Computed values

Rb2Ra2SO2 (C2/m, #12) was studied in LDA, where its energy of mixing ΔE_mix (reference states: Rb2Ra2O3 and Rb2Ra2S3, both in space group C2/m) equals -6.577 meV atom⁻¹.